DFT-PBEsol run on NiO₂ (nickel dioxide), S atom occupying an O lattice site (SO) in a sheet, 1 out of 24 finished: ΔE_sub = 1.0 eV
PET-OMat-S (machine-learned potential) run on intermetallic Mn₂CoAl [F4̄3m, cubic], Li atom occupying an Al lattice site (LiAl), 1 out of 8 finished: ΔE_sub = 1.8 eV